Calculated properties

The (C_Si–Al_Si) defect complex in 4H-carborundum (charge-state-specific ground-state geometry) was studied in DFT-HSE06 (remark: not checked against measurements), where its defect relaxation volume in charge state -1 at E_F = E_VBM equals -6.3 Å³, its defect relaxation volume in charge state -1 at E_F = E_CBM equals -6.7 Å³, its slope of defect formation energy vs. (001) biaxial tensile strain, charge state -1, Fermi level at VBM equals 191 meV/%, its minimum ∂E_form/∂ε over orientations, uniaxial tension along [100] with lateral relaxation, charge state -1, Fermi level at E_v equals 62 meV/% and its max. dE_f/dε over orientations (uniaxial stress ∥ [100], tensile ε > 0, q = -1, E_F = E_VBM) equals 84 meV/%.